Pt1 Ru1 Sc1 Sn1 in I4̄m2 / PET-MAD-S 1.6 (machine-learned potential) / C44: 79.01 GPa / Poisson's ratio (Hill): 0.306 / polycrystalline longitudinal sound velocity: 4.744 km s⁻¹ / vt (polycrystal): 2.507 km s⁻¹ / Debye temperature ΘD from the average sound velocity: 325.9 K
Al5 Cu2 Ru3 in P4/mmm / MACE-MPA-0 (machine-learned potential) / C44: 90.55 GPa / Poisson's ratio (Hill): 0.266 / polycrystalline longitudinal sound velocity: 6.258 km s⁻¹ / vt (polycrystal): 3.536 km s⁻¹ / Debye temperature ΘD from the average sound velocity: 492.2 K
NbIr2 in I4/mmm / hybrid DFT (HSE06) (remark: doubtful: it relaxed to a cell whose proportions differ from the given one's by over 8%) / C44: 62.64 GPa
Co1 Rh2 Ta1 in P4/mmm / MACE-MPA-0 (machine-learned potential) / C44: 156.8 GPa / Poisson's ratio (Hill): 0.284 / polycrystalline longitudinal sound velocity: 5.855 km s⁻¹ / vt (polycrystal): 3.216 km s⁻¹ / Debye temperature ΘD from the average sound velocity: 442.6 K
In1 S2 Sc1 in R3m / PET-OMat-S (machine-learned potential) / C44: 17.96 GPa / Poisson's ratio (Hill): 0.277 / polycrystalline longitudinal sound velocity: 4.461 km s⁻¹ / vt (polycrystal): 2.479 km s⁻¹ / Debye temperature ΘD from the average sound velocity: 289.4 K
BaSrPd2Zn2 in P-3m1 / hybrid DFT (HSE06) / C44: 22.37 GPa / Poisson's ratio (Hill): 0.311 / polycrystalline longitudinal sound velocity: 3.430 km s⁻¹ / vt (polycrystal): 1.796 km s⁻¹ / Debye temperature ΘD from the average sound velocity: 202.2 K
Hg2 Se1 Te3 Zn2 in P3m1 / DFT-LDA / C44: 15.94 GPa / Poisson's ratio (Hill): 0.338 / polycrystalline longitudinal sound velocity: 3.305 km s⁻¹ / vt (polycrystal): 1.633 km s⁻¹ / Debye temperature ΘD from the average sound velocity: 177.4 K
K1 N3 in R3̄m / PET-OMAD-S (machine-learned potential) / C44: 1.30 GPa / Poisson's ratio (Hill): 0.395 / polycrystalline longitudinal sound velocity: 3.602 km s⁻¹ / vt (polycrystal): 1.502 km s⁻¹ / Debye temperature ΘD from the average sound velocity: 185.5 K